Calculated properties

Within r2SCAN, Nb3Mn2Ru (space group P4/mmm) is found to have a N(EF) of 0.47 per eV per atom.
Within r2SCAN, Ti4GeSe8 (space group R-3m) is found to have a N(EF) of 0.47 per eV per atom.
MgIn4Sn4 (space group I4/mmm) was studied in r2SCAN, where its N(EF) equals 0.45 per eV per atom.
Within r2SCAN, Ca3Zn4Al2 (space group C2/m) is found to have a N(EF) of 0.43 per eV per atom.
Within r2SCAN, La2Co (space group R-3m) is found to have a N(EF) of 1.08 per eV per atom.
gamma-Mg17Al12 was studied in r2SCAN, where its N(EF) equals 0.34 per eV per atom.
Sc2ZrSnC (space group P4/mmm) was studied in r2SCAN, where its N(EF) equals 0.52 per eV per atom.
ScNi2Si2 (space group I4/mmm) was studied in r2SCAN, where its N(EF) equals 0.68 per eV per atom.